crystal; symmetry; case; functional; order–disorder transition temperature from an MLIP-based cluster expansion scaled to DFT [K]; temperature at which the structure becomes fully disordered in a machine-learning potential's cluster expansion, rescaled to DFT [K]; antisite concentration at 1000 K from a DFT-scaled cluster expansion of a machine-learned potential [%]; ordering energy from an MLIP-based cluster expansion, scaled to DFT [meV atom⁻¹]
LiCa2NiN2; Pmmm; pair: Li Ni; PET-OMATPES scaled to r2SCAN, in a cluster expansion on structures that the potential relaxed and DFT didn't; 617; 665; 50; 20
ZrBeSi; P6_3/mmc; pair: Be Si; PET-MAD scaled to r2SCAN+rVV10, in a cluster expansion on structures that the potential relaxed and DFT didn't; 2590; 2700; 0.0; 164